DFT results

r²SCAN run on Ti0.75Sc0.25B2 (space group #191), disordered solid solution finished: E_form = -1.05 eV atom⁻¹
r2SCAN+U run on Ni3Sn(PO4)4 (space group #6) finished: E_form = -1.96 eV atom⁻¹
r2SCAN+rVV10 run on Pd3PtSe8 (space group #166) finished: E_form = -0.32 eV atom⁻¹
r2SCAN+rVV10 run on TlTcBr6 (space group #12) finished: E_form = -0.58 eV atom⁻¹
r2SCAN+U run on Mo0.75Ir0.25O2 (space group P42/mnm), random alloy finished: E_form = -1.79 eV atom⁻¹
r²SCAN run on LuDyO3 (space group #206), disordered solid solution finished: E_form = -3.88 eV atom⁻¹
r²SCAN run on Rh2Al9 (space group P21/c) finished: E_form = -0.52 eV atom⁻¹
r²SCAN run on Be2Ge2AsP3 (space group #5) finished: E_form = -0.31 eV atom⁻¹